Computed values

With r2SCAN, we obtain for tetragonal GdGa2 [P4_2/mmc] a K_0 of 82 GPa.

Calculations on orthorhombic K5AuO2I2 [Pbam] with PBE yield a formation energy from the elements of -1.25 eV atom⁻¹.

Calculations on rhombohedral SrLa2O4 [R-3m] with two-component LDA yield a positron lifetime in the defect-free lattice of 159 ps.

Calculations on monoclinic RbCo2O3 [Cc] with r2SCAN+U+rVV10 yield an average volume per atom of 14.2 Å3/atom.

Calculations on orthorhombic CsFeO3 [Pbcm] with r2SCAN yield an average volume per atom of 19.0 Å3/atom.

With r2SCAN, we obtain for monoclinic BiCuF6 [P2_1/c] a theoretical density of 5.27 g/cc, an energy relative to competing phases of 36 meV atom⁻¹ and a cohesion energy of 3.53 eV atom⁻¹.

Calculations on tetragonal MnO2 (manganese dioxide) [I4/m] with r2SCAN+U yield an E_FM − E_min (minimum over collinear and non-collinear orders) of 21 meV per magnetic atom.

With r2SCAN, we obtain for trigonal Ba3Y2WO9 [P-3m1] a K_0 of 132 GPa.

Calculations on Rb3CrO(CO3)2 [P2/m] with r2SCAN+U yield a largest site-resolved magnetic moment of 2.28 Bohr magnetons, a spontaneous magnetization of 0.00 T and a ferromagnetic stabilization energy relative to the lowest competing magnetic order of -109 meV per magnetic atom.

Calculations on trigonal NaNb2Se4 [P3m1] with r2SCAN+rVV10 yield a theoretical density of 5.69 g/cc, a cohesion energy of 4.73 eV atom⁻¹ and a density of states at the Fermi level of 0.49 per eV per atom.

Calculations on tetragonal Ti2MnSi2 [P4/mbm] with r2SCAN yield a formation energy from the elements of -0.69 eV atom⁻¹.

Calculations on monoclinic BaV(PO4)2 [C2/m] with r2SCAN+rVV10 yield a K_0 of 71 GPa.

Calculations on tetragonal HfTa3Ge2 [P4mm] with PBE yield an average volume per atom of 17.9 Å3/atom.

With r2SCAN+U, we obtain for monoclinic GaCrO3 [P2_1/m] an average volume per atom of 11.1 Å3/atom.

With DD-r2SCANH with spin-orbit coupling, we obtain for MgSn(BO3)2 [R-3c] a theoretical E_gap of 7.56 eV.

With PBEsol+DMFT at 600 K, paramagnetic, we obtain for tetragonal CrSbO4 (chromium antimonate) [I4_1md] (double counting: following, kelvin: 600) a paramagnetic DMFT band gap of 1.9 eV, a maximum persistent local moment μ_loc (one Cartesian component, paramagnetic DMFT) of 2.9 Bohr magnetons and a maximum root-mean-square z component of the instantaneous local moment in DMFT of 3.08 Bohr magnetons.

With r2SCAN+rVV10, we obtain for monoclinic BaGeF4 [C2/m] an average volume per atom of 16.1 Å3/atom.

Calculations on triclinic Ti5W2Os5Si6 [P1] with PBE yield a magnetic moment of 0.00 μB per atom.

With DD-r2SCANH with spin-orbit coupling, we obtain for rhombohedral Lu2CdSnO6 [R3] a difference between the lowest direct and fundamental band gaps (E_dir − E_g) in DD-r2SCANH of 0.04 eV.

With r2SCAN, we obtain for orthorhombic CsTaS3 [Cmc2_1] a magnetic moment of 0.00 μB per atom.

Calculations on K3Cu3Si2O7 [R32] with r2SCAN yield a theoretical density of 3.38 g/cc, an energy relative to competing phases of 139 meV atom⁻¹ and a cohesion energy of 4.74 eV atom⁻¹.

With r2SCAN, we obtain for orthorhombic SrMnAs2 [Pnma] a largest site-resolved magnetic moment of 3.90 Bohr magnetons, a spontaneous magnetization of 0.00 T, an abs(P(E_F)) of 0.0 % and a ferromagnetic stabilization energy relative to the lowest competing magnetic order of -478 meV per magnetic atom.

Calculations on trigonal Cs2RbGdI6 [P31c] with PBE yield a magnetic moment of 0.70 μB per atom.

Calculations on perovskite CaCrO3 (double counting: following, kelvin: 600) with PBEsol+DMFT at 600 K, paramagnetic yield a paramagnetic DMFT band gap of 0.0 eV, a DFT+DMFT mass enhancement factor of 3.5, a DMFT Sommerfeld coefficient per mole of formula units of 39.6 mJ/(mol K²), a maximum persistent local moment μ_loc (one Cartesian component, paramagnetic DMFT) of 1.8 Bohr magnetons and a maximum root-mean-square z component of the instantaneous local moment in DMFT of 2.29 Bohr magnetons.